According to DFT-PBEsol, CuCrO2 in R-3m has a width W of the frontier d bands of 1.18 eV, a strongest hopping in the frontier d bands of 0.138 eV and a spread of the frontier d orbitals' levels of 0.03 eV.